Formula; Symmetry; Theory; Largest atomic moment [μB]; Magnetisation [T]; Lead of parallel spins over the best other order [meV per magnetic atom]
Br₂Cr₂O; Fddd, orthorhombic; r2SCAN+rVV10; 3.05; 0.00; -62